Q: What does r²SCAN+D4 give for BiSb$_2$Te$_4$ (space group #166)?
A: The net spin moment is 0.00 Bohr magnetons per atom.

Task: estimate the r²SCAN+rVV10 result for Sb$_2$SiTe$_4$ (space group #166).
Answer: area-normalized exfoliation energy 20.2 meV Å⁻²

Task: estimate the r²SCAN result for Cl$_2$CsKO$_8$ (space group #166).
Answer: E$_{form}$ -0.72 eV atom⁻¹

Q: What does r²SCAN+rVV10 give for the (010) surface of Hg4Se3S (space group Pmn21) (remark: perhaps lowered by a distortion)?
A: The surface energy σ is 0.27 J m⁻².